r2SCAN meta-GGA gives a N-on-O substitution (next to 1 Nb and 2 Ru) in tetragonal RuNbO4 [#113] (1 in 16) a substitution energy E_sub of 2.52 eV.
r2SCAN meta-GGA gives Hg substituting for Tl (site 1 of 2) in RbTl2InBr4 [P2/m] (1 in 8) (remark: doubtful: a missing or small moment may come from starting with too little spin, or none) a substitution energy E_sub of 1.58 eV.
r2SCAN+D3(BJ) predicts that a Te-on-Sb substitution (site 1 of 3) in monoclinic ordered InP0.625Sb0.375 [#6] (1 in 6) has a substitution energy E_sub of 0.02 eV.
r2SCAN+SOC predicts that Al substituting for Ge (6-fold site) in BaGe7P12 [R-3] (1 in 14) (remark: doubtful) has a substitution energy E_sub of -0.75 eV.